rutile GeO2 (P42/mnm), N on O's site next to N on O's site, charge +1, spin 1/2, about C1 symmetry, nucleus: Ge with 4 O at 1.78 to 1.91 Å and 2 N at 1.92 Å, 1.92 Å from the atom with the most spin; HSE06 (remark: this charge is never the stable one; the isotropic part lacks core polarization); smallest-magnitude principal value of the ⁷³Ge hyperfine tensor: 14.3 MHz; intermediate-magnitude principal value of the ⁷³Ge hyperfine tensor: 16.2 MHz; ⁷³Ge A-tensor eigenvalue of largest magnitude: 16.4 MHz
germanium (Ge), C_Ge-N_Ge associate, at the measured lattice, charge -2, spin 1/2, about C1 symmetry, nucleus: Ge with 4 Ge at 2.45 to 2.48 Å, 4.32 Å from the atom with the most spin; HSE06 (remark: probably depends on the cell's size; the isotropic part lacks core polarization); smallest-magnitude principal value of the ⁷³Ge hyperfine tensor: -5.92 MHz; intermediate-magnitude principal value of the ⁷³Ge hyperfine tensor: -6.24 MHz; ⁷³Ge A-tensor eigenvalue of largest magnitude: -12.7 MHz